Simulation summary

formula & space group & case & theory & result & observed \\
\hline
Na5CuN2 & I4/mmm, no. 139 & uniaxial [001] strain of +1% & DFT-PBEsol & average volume per atom 23.1 Å^3/atom & - \\
wurtzite CdTe & - & shear strain of +4.5% between the [0001] and [11-20] directions & DFT-HSE06 & electron band mass 0.10 m0 & unstrained CdTe (zincblende, F-43m): electron mass = 0.096 m_e (298 K) \\